r2SCAN run on GaZnTa4C (F-43m) finished: volume per atom = 15 A^3/atom
r2SCAN run on AgCa2O3 (Aem2) finished: heat of formation = -2.2 eV/atom